- tetragonal La₄Rh in I4₁/amd, neutral antisite La on the Rh sublattice, supercell of 30 atoms, under rhodium-rich conditions: MACE-MPA-0 (machine-learned potential) formation enthalpy 4.0 eV
- orthorhombic MnPt₂Cu₅ in Pbam, neutral Mn vacancy, pure-element reservoirs, 32-atom supercell: SevenNet-l3i5 (machine-learned potential) formation enthalpy 0.9 eV
- monoclinic Pb₂SSe in Cm, neutral Pb vacancy (site 2 of 6), pure-element reservoirs, 36-atom supercell: HSE (remark: doubtful: it includes the strain energy of another functional's geometry) formation enthalpy 2.6 eV
- rhombohedral SnGeIn₄Se₈ in R3m, neutral antisite In on the Se sublattice (next to 1 Ge and 3 In), pure-element reservoirs, 28-atom supercell: r²SCAN+D3(BJ) (remark: doubtful: it includes the strain energy of another functional's geometry) formation enthalpy 1.4 eV
- orthorhombic In₄Se₃S in Pmm2, neutral Li in an interstitial position, pure-element reservoirs, 32-atom supercell: HSE06+D3(BJ) (remark: doubtful: it includes the strain energy of another functional's geometry) formation enthalpy -0.6 eV
- trigonal InAl₂P₃ in P3m1, neutral Al vacancy (site 2 of 4), pure-element reservoirs, 48-atom supercell: r²SCAN+D3(BJ) formation enthalpy 5.2 eV
- monoclinic CaYIr₂Ga in C2, neutral Ir vacancy, pure-element reservoirs, 35-atom supercell: HSE (remark: doubtful: it includes the strain energy of another functional's geometry) formation enthalpy 1.9 eV
- orthorhombic Si₇C₅Ge₂ in Imm2, neutral native Si interstitial, pure-element reservoirs, 28-atom supercell: HSE (remark: doubtful: it includes the strain energy of another functional's geometry) formation enthalpy 3.0 eV
- Zr6TiBi2 in P31m, neutral Zr-on-Bi antisite, 27-atom cell, from the pure elements: HSE (remark: doubtful: it includes the strain energy of another functional's geometry) formation enthalpy 2.9 eV
- trigonal La₃Se₂S in P3̄m1, neutral Kr in an interstitial position, pure-element reservoirs, 24-atom supercell: OFR2 (remark: doubtful: it includes the strain energy of another functional's geometry) formation enthalpy 5.3 eV
- cubic Ba₂As in Fm3̄m, neutral antisite Ba on the As sublattice, supercell of 24 atoms, under arsenic-rich conditions: MACE-MPA-0 (machine-learned potential) formation enthalpy 6.4 eV
- monoclinic In₂Ga₃Al₃P₈ in Pm, neutral antisite Ga on the In sublattice (site 1 of 2), pure-element reservoirs, 32-atom supercell: GGA-PBEsol formation enthalpy -0.4 eV